PBEsol predicts that MnCo3 [R-3m] (remark: doubtful) has a formation energy per atom of 0.02 eV/atom.
rMS-RPBEl predicts that Ru2Co2NiSi10 [C2/m] (remark: doubtful: it includes the strain energy of another functional's geometry) has a formation energy per atom of -0.36 eV/atom.